DFT results

Task: estimate the DFT-PBEsol result for a neutral Zr-site vacancy (V_{Zr}) in zirconium nitride Zr3N4 (No. 220) (nitrogen-rich, 28 atoms/cell).
Answer: formation energy 8.0 eV